Formula & Space group & Theory & Remark & Energy of formation [eV/atom] \\
\hline
Ga5Al3Sb8 & R3m & DFT-r2SCAN & - & -0.2 \\
monoclinic Ni7Li3 & C2/m & DFT-PBEsol & - & 0.1 \\
triclinic C16H10ZnN4O2 & P-1 & HSE06+D3(BJ) & doubtful: the cell isn't fully relaxed & -0.1 \\
rhombohedral Pt4Au3 & R3 & DFT (LDA) & doubtful: it includes the strain energy of another functional's geometry & 0.1 \\
rhombohedral SrOsF6 & R-3 & r2SCAN-L & doubtful: it includes the strain energy of another functional's geometry & -2.6 \\
LiCuSO4 & I-4 & DFT-PBEsol & - & -1.4 \\
tetragonal Sr3Ge2O7 & I4/mmm & vdW-DF2 & doubtful: it includes the strain energy of another functional's geometry & -2.5 \\
orthorhombic MnPt2Ni3 & Pmmm & DFT-r2SCAN & doubtful: it includes the strain energy of another functional's geometry & -0.2 \\